InGaZnO4 quenched into the amorphous state at 3 K ps⁻¹, O atom (bonded to 2 In and 1 Ga; 2.75 Å from the defect) at interstitial H (charge +1; as a hydroxyl; nearest metals Zn at 2.4 Å, Zn at 2.4 Å, In at 2.5 Å, Ga at 2.6 Å and Ga at 2.9 Å); DFT (r2SCAN) (remark: not checked against measurements; a learned potential made the glass; includes a lasting rearrangement of the glass; without the cell's charged background, about 0.2 eV higher per unit of positive charge; with the core hole its sign may differ); initial-state O 1s binding-energy shift (relative to its element's mean in the defect-free film) -0.57 eV; initial-state O 1s binding-energy shift (relative to the same atom without the defect) 0.04 eV